DFT results

When AgCaP (F-43m) is calculated with hybrid DFT (HSE06), the calculated min. direct gap is 1.36 eV and the calculated fundamental gap including spin–orbit effects is 1.31 eV.
We ran DFT (r2SCAN) on Zn2Ni2Nb (Cmmm) and found that its D(EF) is 0.55 per eV per atom.
We ran DFT (r2SCAN) on Fe2MnMgC (P4/mmm) and found that its bulk resistivity times mean free path along the axis where the product is largest is 32.1 ×10⁻¹⁶ Ω m².
When Cs4Ga2Se5 (P-1) is calculated with r²SCAN+rVV10, the average Cs Bader charge is 0.79 e, the average Ga Bader charge is 1.05 e and the average Se Bader charge is -1.05 e.
When Bi2Sn6Ru (P-62m) is calculated with r²SCAN+rVV10, the incompressibility is 61 GPa.
We ran r²SCAN+rVV10 on C17H12N2O4 (P-1) and found that its average C Bader charge is 0.20 e, its average H Bader charge is 0.08 e, its average O Bader charge is -0.84 e and its average N Bader charge is -0.46 e.
We ran DFT (r2SCAN) on Mo2PrTlO8 (P4/nnc) and found that its dNN(Mo–O) is 1.77 Å, its dNN(Pr–O) is 2.48 Å and its dNN(Tl–O) is 3.02 Å.
We ran r²SCAN+U on WP3O9 (Cc) and found that its mean W Bader volume is 13.8 Å^3, its mean P Bader volume is 2.8 Å^3 and its mean O Bader volume is 16.3 Å^3.
We ran DFT (r2SCAN) on conichalcite (calcium copper arsenate hydroxide) and found that its effective mass of electrons is 6.40 m₀.
We ran r²SCAN+rVV10 on Cs2KCmI6 (Fm-3m) and found that its Cm magnetic moment is 6.80 μ_B.
When CaRbCsH4 (I4mm) is calculated with DFT (r2SCAN), the mean Cs Bader volume is 39.8 Å^3, the mean Rb Bader volume is 31.2 Å^3, the mean Ca Bader volume is 14.4 Å^3 and the mean H Bader volume is 17.4 Å^3.
We ran DFT (r2SCAN) on AuY2Ca (Cmcm) and found that its D(EF) is 0.79 per eV per atom.
We ran DFT (r2SCAN) on Ru3Mn5 (Pmmm) and found that its dNN(Mn–Ru) is 2.59 Å and its Mn–Mn nearest-neighbor distance is 2.61 Å.
We ran r²SCAN+rVV10 on C3H5LiO2 (P21/c) and found that its Pugh's ratio B/G is 1.86, its speed of longitudinal sound waves is 4.20 km/s, its vt is 2.35 km/s, its average speed of sound is 2.62 km/s, its Debye temperature is 377 K and its minimal lattice thermal conductivity (k_min) is 1.2 W/(m K).
We ran DFT (r2SCAN) on TiCrCuSe4 (Imma) (remark: metallic, and in good metals electrons carry most of the heat) and found that its Pugh's ratio B/G is 2.48, its speed of longitudinal sound waves is 4.71 km/s, its vt is 2.41 km/s, its average speed of sound is 2.70 km/s, its Debye temperature is 294 K and its minimal lattice thermal conductivity (k_min) is 0.71 W/(m K).
When K4NaF6 (R-3c) is calculated with DFT (r2SCAN), the net magnetization is 0.1 μB/atom.